Simulation summary

A complex of a Ga vacancy and a S atom occupying a N lattice site in α-gallium(III) nitride (charge +1, spin 3/2, about C3v symmetry, nucleus: Ga with 4 N at 1.94 to 1.98 Å, 4.95 Å from the atom with the most spin) was studied in HSE06 (remark: the ground state is unsure; the isotropic part lacks core polarization), where its gallium-69 contact hyperfine constant equals -2.33 MHz and its ⁶⁹Ga anisotropic hyperfine parameter b (A∥ = a + 2b) equals 0.19 MHz. Mg on Ga's site next to Si on Ga's site in β-Ga2O3 [C2/m] (charge +1, spin 1/2, on the Ga site with 4 O at a mean 1.84 Å and the Ga site with 6 O at a mean 2.00 Å, about C1 symmetry, nucleus: Ga with 4 O at 1.82 to 1.86 Å, 3.27 Å from the atom with the most spin) was studied in HSE06 (remark: the isotropic part lacks core polarization), where its gallium-69 contact hyperfine constant equals -4.48 MHz and its ⁶⁹Ga anisotropic hyperfine parameter b (A∥ = a + 2b) equals 0.39 MHz.